Within r²SCAN on HSE06 geometries, the Zn_Al-Zn_Al associate in corundum (alumina) (charge 0, spin 1, about Ci symmetry, nucleus: O with 4 Al at 1.87 to 2.01 Å, 2.59 Å from the atom with the most spin, mean of 2 alike) (remark: HSE06, which gave the structure, may spread the hole too far) is found to have a ¹⁷O quadrupole coupling constant of 1.39 MHz and a local spin population from Voronoi analysis of 0.064 electrons.
Ag on Ti's site in rutile TiO2 (space group P42/mnm) (charge 0, spin 1/2, about D2h symmetry, nucleus: O with 2 Ti at 1.89 to 1.90 Å and 1 Ag at 2.09 Å, 2.09 Å from the atom with the most spin, mean of 2 alike) was studied in r²SCAN on HSE06 geometries (remark: this charge is never the stable one), where its ¹⁷O quadrupole coupling constant equals -4.75 MHz and its local spin population from Voronoi analysis equals 0.165 electrons.
The Be_Ga-C_O associate in beta-gallium oxide (space group C2/m) (charge 0, spin 1/2, on the Ga site with 4 O at a mean 1.84 Å and the O site with 3 Ga at a mean 1.87 Å, about C1 symmetry, nucleus: O with 1 Be at 1.67 Å and 3 Ga at 2.00 to 2.09 Å, 2.8 Å from the atom with the most spin) was studied in r²SCAN on HSE06 geometries (remark: this charge is never the stable one), where its ¹⁷O quadrupole coupling constant equals -0.66 MHz and its local spin population from Voronoi analysis equals 0.027 electrons.
The C_O-Ca_Hf associate in monoclinic hafnium oxide (charge 0, spin 1, on the O site with 3 Hf at a mean 2.08 Å, about C1 symmetry, nucleus: O with 3 Hf at 2.02 to 2.10 Å, 2.67 Å from the atom with the most spin) was studied in PBEsol on HSE06 geometries (remark: the sign means little, as η is near 1), where its ¹⁷O quadrupole coupling constant equals -0.61 MHz.
Within r²SCAN on HSE06 geometries, the Si_Hf-H_i associate in hafnium silicate (space group I41/amd) (charge +2, spin 1/2, about C1 symmetry, nucleus: O with 1 Si at 1.64 Å and 2 Hf at 2.16 to 2.23 Å, 2.5 Å from the atom with the most spin) is found to have a ¹⁷O quadrupole coupling constant of 2.07 MHz and a local spin population from Voronoi analysis of 0.140 electrons.
Pd on Zr's site in monoclinic ZrO2 (space group P21/c) (charge +2, spin 1, about C1 symmetry, nucleus: O with 3 Zr at 2.03 to 2.22 Å, 2.72 Å from the atom with the most spin) was studied in r²SCAN on HSE06 geometries (remark: a lower, rearranged state exists), where its ¹⁷O quadrupole coupling constant equals -1.62 MHz and its local spin population from Voronoi analysis equals 0.081 electrons.
N on O's site next to N on O's site in alpha-quartz GeO2 (space group P3121) (charge +1, spin 1/2, about C1 symmetry, nucleus: O with 2 Ge at 1.73 to 1.75 Å, 2.72 Å from the atom with the most spin) was studied in r²SCAN on HSE06 geometries, where its ¹⁷O quadrupole coupling constant equals -7.34 MHz and its local spin population from Voronoi analysis equals 0.014 electrons.
Within r²SCAN on HSE06 geometries, Hf on Si's site next to Mg on Si's site in α-quartz SiO2 (space group P3221) (charge -1, spin 1/2, about C1 symmetry, nucleus: O with 1 Si at 1.58 Å and 1 Mg at 1.88 Å, 2.41 Å from the atom with the most spin) (remark: HSE06, which gave the structure, may spread the hole too far) is found to have a ¹⁷O quadrupole coupling constant of 2.78 MHz and a local spin population from Voronoi analysis of 0.217 electrons.
Within DD-PBE0 on HSE06 geometries, the La_Hf-W_Hf associate in HZO (space group Pc) (polar orthorhombic phase, Hf and Zr in alternate (001) planes, charge -1, spin 1, about C1 symmetry, nucleus: O with 1 W at 2.07 Å, 1 Hf at 2.14 Å and 1 Zr at 2.15 Å, 2.07 Å from the atom with the most spin) (remark: the sign means little, as η is near 1) is found to have a ¹⁷O quadrupole coupling constant of 2.69 MHz.
The Al_Mg-Ti_Mg associate in magnesium oxide (space group Fm-3m) (charge 0, spin 3/2, about C2v symmetry, nucleus: O with 5 Mg at 2.00 to 2.10 Å and 1 Ti at 2.23 Å, 2.23 Å from the atom with the most spin, mean of 2 alike, the higher in isotropic coupling's size of 2 such) was studied in r²SCAN on HSE06 geometries, where its ¹⁷O quadrupole coupling constant equals -0.14 MHz and its local spin population from Voronoi analysis equals 0.067 electrons.
The Al_La-H_i associate in A-type lanthanum oxide (charge 0, spin 1/2, about C1 symmetry, nucleus: O with 4 La at 2.33 to 2.39 Å, 2.39 Å from the atom with the most spin) was studied in r²SCAN on HSE06 geometries (remark: this charge is never the stable one; the cell is far too small for this state), where its ¹⁷O quadrupole coupling constant equals 0.85 MHz and its local spin population from Voronoi analysis equals 0.071 electrons.